Simulation summary

Compound; Space group; System; Functional; Density of states within about 0.2 eV of the Fermi level [states/eV per atom]; Mean Fermi velocity [10⁵ m/s]
rhombohedral ordered Si0.5Sn0.5; R-3m; -; DFT (r2SCAN); 0.190; 4.543
fcc scandium dihydride; -; under biaxial strain of +3% in the (001) plane, other dimensions fixed; TPSS; 0.246; 5.503